Simulation summary

[PBEsol] Ti₂Mo₂C₃ in C2/m, No. 12: volume = 11.1 Å³ per atom
[PBEsol] CaZnGa₂Si in Imm2, No. 44: volume = 18.6 Å³ per atom